Calculated properties

According to optPBE-vdW, chalcopyrite cadmium tin arsenide ([100] axis strained uniaxially by +2%) has a cell volume per atom of 30 Å³ per atom.